Computed values

HSE06-D3(BJ)//r²SCAN+rVV10 with a CCSD(T) cluster correction predicts that the etch step (*O)(*Si)(*SiF)SiF + HF(g) → (*Si)(*SiF)SiF2···*OH (HF adding across the Si-O back bond; O inserted in one of its back bonds) on (2×1) Si(100) with one fluorine atom chemisorbed on each atom of the surface dimers (1.18 nm² cell) (remark: not checked against measurements) has an energy of adsorption before reaction (negative = favourable) of -0.34 eV and a ΔE_rxn from isolated reactants to product of 0.51 eV.